DFT results

DFT (r2SCAN) run on SrHgSn2O6 (R32) finished: density = 7.97 g/cm³, cohesive energy = 4.41 eV/atom